Q: What does BLYP give for Ag8O3F [P-3m1]?
A: The density of states N(E) averaged over approximately E_F ± 0.4 eV is 0.459 states/eV per atom and the enthalpy of mixing ΔH_mix from the P-3m1 end members Ag2F and Ag2O is -6.892 meV per atom.

Task: estimate the DFT-LDA result for WMoGeSi3 [P4mm, #99].
Answer: density of states N(E) averaged over approximately E_F ± 0.4 eV 0.158 states/eV per atom

Q: What does SCAN give for ZrTiSi2 [Pm] (remark: doubtful: the average over energy may be far from the value at the Fermi level itself, and can even change the other way)?
A: The density of states N(E) averaged over approximately E_F ± 0.4 eV is 0.339 states/eV per atom.

Q: What does r2SCAN+SOC give for Ag3Cu3Sn2 [Pm]?
A: The density of states N(E) averaged over approximately E_F ± 0.4 eV is 0.234 states/eV per atom.

Task: estimate the DFT (PBEsol) result for a neutral missing phosphorus atom (next to 6 Ti) in TiWCP [P-6m2, #187] (32 atoms/cell).
Answer: density of states N(E) averaged over approximately E_F ± 0.4 eV 0.453 states/eV per atom

Task: estimate the DFT-LDA result for an indium-for-germanium substitution in MgGePb2N4 [I-4, #82] (1-in-4 replacement).
Answer: density of states N(E) averaged over approximately E_F ± 0.4 eV 0.240 states/eV per atom

Q: What does DFT (PBE) give for a neutral missing germanium atom (site 1 of 2) in SnSi3C2Ge2 [P3m1, #156] (32 atoms/cell) (remark: doubtful)?
A: The density of states N(E) averaged over approximately E_F ± 0.4 eV is 0.177 states/eV per atom.

Task: estimate the DFT (PBE) result for Ti3NbSi4 [Pmmm, #47].
Answer: density of states N(E) averaged over approximately E_F ± 0.4 eV 0.611 states/eV per atom

Task: estimate the TPSS result for W2Co2BP [Pmn2_1, #31].
Answer: density of states N(E) averaged over approximately E_F ± 0.4 eV 0.615 states/eV per atom

Q: What does DFT (PBE) give for a manganese-for-iron substitution (next to 2 Co, 4 Fe and 6 Ni) in Fe2CoNi2 [Cm, #8] (doped with 16.7% manganese) (remark: doubtful: the average over energy may be far from the value at the Fermi level itself, and can even change the other way)?
A: The density of states N(E) averaged over approximately E_F ± 0.4 eV is 1.100 states/eV per atom.

Task: estimate the DFT (PBE) result for Zn2Al3 [P-1, #2].
Answer: density of states N(E) averaged over approximately E_F ± 0.4 eV 0.346 states/eV per atom

Task: estimate the r2SCAN meta-GGA result for Ca substituting for Sr in SrAg2Ga [R-3m] (12.5% Ca).
Answer: density of states N(E) averaged over approximately E_F ± 0.4 eV 0.442 states/eV per atom